DFT results

Q: What does DFT-HSE06 give for In2Ga3P4Sb (space group Cm, monoclinic) (uniaxial strain ε = +2.4% along [010])?
A: The theoretical band gap is 1.49 eV.

Task: estimate the DFT-HSE06 result for Ru3Ge (space group P63/mmc).
Answer: theoretical band gap 0.00 eV